DFT results

At the r²SCAN+rVV10 level, C28H30MnN4O8 (space group P-1) shows an electron effective mass at 2° from the a axis of 1.3 m0 and a conduction-band effective mass at 17° to the b direction of 12 m0. According to r²SCAN+rVV10, WMoSeS3 (space group P-6m2) has an in-plane (ab) electron effective mass of 0.45 m0.